Simulation summary

We ran DFT-r2SCAN on CoIrSi (P4/nmm) and found that its unscreened free-carrier plasma energy ħω_p is 3.25 eV, its minimum unscreened plasma energy over polarizations is 3.01 eV, its position of the lowest plasmon resonance is 23.54 eV, its solar absorptance αs (opaque) is 47 %, its visible light transmittance of a 10 nm film is 20 % and its width of the photon-energy range with hyperbolic dispersion is 0.00 eV.
When CdCsH4K (Cmcm) is calculated with DFT-r2SCAN, the me* is 0.58 m_0.
We ran r²SCAN+U+rVV10 on Br6Sn2V (P2_1/c) and found that its average Bader volume per Sn atom is 24.8 Å^3, its average Bader volume per V atom is 12.1 Å^3 and its average Bader volume per Br atom is 34.6 Å^3.
When Ba6Lu2O18W3 (R-3m) is calculated with r²SCAN+SOC, the VB spin splitting is 0.00 meV, the k-linear spin-splitting coefficient of the valence band is 0.00 eV Å, the conduction band spin-splitting energy is 0.00 meV and the linear spin-splitting coefficient of the conduction band is 0.00 eV Å.